Calculated properties

DFT (r2SCAN) run on Rb3NbO8 [I-42m, no. 121] (remark: doubtful: it includes the strain energy of another functional's geometry) finished: ΔE_f = -1.6 eV/atom
DFT (r2SCAN) run on SnGeS3Se [Ima2], +1.5% biaxial strain in the (001) plane finished: strain energy = 2.983 meV atom⁻¹, mean in-plane stress (negative in compression) = 1.487 GPa
DFT (LDA) run on BaCo2AsPO8 [R3, no. 146], -1% equibiaxial strain in (0001) finished: total magnetic moment per atom = 0.5 μB/atom
DFT (r2SCAN) run on LaTaN2O [Fmmm, no. 69], uniaxial strain ε = -1% along [010] (remark: doubtful) finished: hole effective mass (harmonic mean over directions) = 0.317 m_e
DFT (LDA) run on 2H-aluminium nitride, -2.4% equibiaxial strain in (0001) finished: lowest zone-center optical phonon frequency (negative if imaginary) = 227.0 cm-1
revTPSS run on ZrTaCSi [R3m, no. 160] (remark: doubtful: it includes the strain energy of another functional's geometry) finished: ΔE_f = -0.6 eV/atom
MACE-MPA-0 (machine-learned potential) run on YSc2In2N5 [R3m, no. 160] finished: mean atomic volume = 13 Å³ per atom
DFT (r2SCAN) run on Sn2C3Si3 [Cm, no. 8] finished: ρ_calc = 4.842 g/cm3, mean nearest-neighbour distance = 1.912 Å, length of lattice vector a = 11.42 Å, unit-cell parameter b = 3.470 Å, unit-cell parameter c = 6.241 Å, angle between the a and c axes of the conventional cell = 97.26 degrees
DFT-PBE run on MoSnS4, 2D sheet, in the VSnS4 lattice finished: work function φ = 5.7 eV
DFT-PBEsol run on KScSn2O6 [Pmm2, no. 25] (remark: doubtful) finished: hole effective mass (harmonic mean over directions) = 2.838 m_e
DFT-PBE run on beta-cristobalite SiO2 [I-42d], +0.5% biaxial strain in the (001) plane finished: lattice strain Δd/d_0 of the (001) planes = -0.199 %
GFN1-xTB (tight binding) run on TaSi3Ge4 [P-43m, no. 215] finished: mean atomic volume = 23 Å³ per atom
DFT (r2SCAN) run on ordered Si1.5Ge1.5N4 [R3, no. 146] (remark: doubtful) finished: hole effective mass (harmonic mean over directions) = 1.510 m_e
PBE+D3(BJ) run on VNbS2Se2 [P-6m2, no. 187], at a pressure of 1.5 GPa finished: mean density of states in a window of roughly ±0.2 eV centred on E_F = 0.548 states/eV per atom, spin polarisation in the vicinity of the Fermi level = 0.94 %, largest local magnetic moment (spin contribution) = 0.870 μB
DFT-PBEsol run on hcp elemental cadmium, at a pressure of 6 GPa (remark: without LO-TO splitting) finished: ω_max(Γ) = 135 cm-1
DFT-PBE run on ordered FeW0.5Mo0.5O4 [P2, no. 3], -0.8% equibiaxial strain in (010) finished: length of lattice vector a = 4.656 Å, unit-cell parameter b = 5.763 Å, unit-cell parameter c = 4.939 Å, ρ_calc = 6.508 g/cm3, mean nearest-neighbour distance = 1.896 Å, shortest O–neighbor distance in the first coordination shell = 1.814 Å
Stillinger-Weber (force field) run on ordered Cd0.5Zn0.5Se [P-4m2, no. 115] finished: Debye temperature Θ_D from the average sound velocity = 261.2 K
DFT-PBEsol run on FeCoB [Ima2, no. 46], +1.5% (001) biaxial strain, out-of-plane dimension fixed finished: mean density of states in a window of roughly ±0.2 eV centred on E_F = 0.707 states/eV per atom, spin polarisation in the vicinity of the Fermi level = -23.58 %, largest local magnetic moment (spin contribution) = 1.979 μB, strain energy = 7.160 meV atom⁻¹, mean in-plane stress (negative in compression) = 8.742 GPa
PET-OMat-S (machine-learned potential) run on CaPd2P2 [I4/mmm], +3% biaxial strain in the (001) plane, other dimensions held (remark: without LO-TO splitting) finished: ω_max(Γ) = 373 cm-1
DFT (LDA) run on ordered Ge0.2Si0.8C [I-4m2, no. 119], +2.4% equibiaxial strain in (001) finished: electron effective mass = 0.34 m_e
CHGNet 0.3.0 (machine-learned potential) run on AuAg3In4 [P3m1, no. 156] finished: mean atomic volume = 22 Å³ per atom
optB88-vdW run on Nb3W4 [Cm, no. 8], +3% [010]/[001] shear strain finished: strain energy = 5.336 meV atom⁻¹, shear stress component = 3.306 GPa
GW (G₀W₀@PBE) run on zincblende beryllium monosulfide, uniaxial strain ε = +0.75% along [001] finished: calculated direct gap E_g,dir = 7.201 eV
PET-MAD-S 1.6 (machine-learned potential) run on Ta4Ge3C [P-43m, no. 215] finished: C11 = 116.2 GPa, C12 = 112.5 GPa, C44 = -5.70 GPa